[rev-vdW-DF2] MoOCl₄ adsorbed on Al-precovered Mo(110) with 14.3 Al atoms per nm², surface cell area 1.12 nm² (remark: it may split as it lands): d(Mo_ads–Al_surf), shortest = 2.60 Å, d(Cl_ads–Al_surf), shortest = 2.32 Å, d(O_ads–Al_surf), shortest = 1.88 Å, longest molybdenum-chlorine bond length in the adsorbate = 2.57 Å, Mo-O bond length of the adsorbed species = 1.99 Å